* MgGa₂GeN₄ (#121), Ga(Mg), growth conditions giving the lowest defect formation energy: r²SCAN with HSE06 band edges formation energy E_f of the defect with charge +1 for a Fermi level at the top of the valence band -1.75 eV, formation energy E_f of the defect with charge 0 for a Fermi level at the top of the valence band 1.64 eV
* Mg4SnSe6 (Cc), Al on Sn's site: r²SCAN+rVV10 with HSE06 band edges full width at half maximum of the emission band at room temperature for electron capture at charge 0 0.49 eV
* K₂UO₄ (potassium uranate) (#139), Ba(K): hybrid DFT (HSE06) charge-state transition level (+/0) referenced to the VBM 3.24 eV, charge-state transition level (+/0) under the CBM 0.68 eV
* LuₓGd₁₋ₓTaO₄ (x = 0.375) (#13), random mixed crystal: DFT (r2SCAN) mixing energy per atom (ΔE_mix) 2.8 meV/atom, alloy interaction parameter 0.072 eV per shared site, ρ 9.16 g/cm^3, deviation from Vegard's law, (V − V_Vegard)/V_Vegard 0.0 %
* delafossite copper scandium oxide (#166), C(O), growth conditions giving the lowest defect formation energy: r²SCAN with HSE06 band edges formation energy E_f of the defect with charge +2 for a Fermi level at the top of the valence band 6.77 eV, formation energy E_f of the defect with charge +1 for a Fermi level at the top of the valence band 7.11 eV, formation energy E_f of the defect with charge 0 for a Fermi level at the top of the valence band 7.46 eV, formation energy E_f of the defect with charge -1 for a Fermi level at the top of the valence band 9.20 eV, formation energy E_f of the defect with charge -2 for a Fermi level at the top of the valence band 11.49 eV
* ZnAl₂Te₄ (zinc aluminum telluride) (#82), Teᵢ: hybrid DFT (HSE06) (remark: further charges may be stable) charge-state transition level (2+/0) referenced to the VBM 0.63 eV, charge-state transition level (2+/0) under the CBM 1.82 eV, charge-state transition level (0/2−) referenced to the VBM 2.19 eV, charge-state transition level (0/2−) under the CBM 0.25 eV
* Be₂SeS (110) surface (#122), Be₂SeS-terminated, with Be₂SeS beneath: DFT (r2SCAN) energy separation of unfilled surface states below the conduction-band bottom 0.24 eV, isotropic part of the surface stress tensor (positive for tension) 0.5 N/m
* Sc8C3N (R-3m), (0001) surface, ending in 4 Sc over C3N: DFT (r2SCAN) surface relaxation Δz of the outer Sc atoms (relative to the slab center, outward positive) -0.07 Å
* rock-salt scandium nitride (#225), Zn(Sc): r²SCAN with HSE06 band edges charge-state transition level (0/−) referenced to the VBM 0.00 eV, charge-state transition level (0/−) under the CBM 0.92 eV
* Cu₄HfTe₄ (112) surface (#121), Hf-terminated, with Te beneath, from the bulk band edges: hybrid DFT (HSE06) ionisation energy 4.19 eV
* 27R-silicon carbide: r²SCAN with HSE06 band edges (remark: only lower bounds) n-type doping limit (E_CBM − E_F) -1.55 eV
* double perovskite Ca₂FeWO₆, neutral v(O), 4e site (0.37, 0.22, 0.05), under O-rich conditions: r²SCAN+U net magnetic moment change Δμ 0.0 Bohr magnetons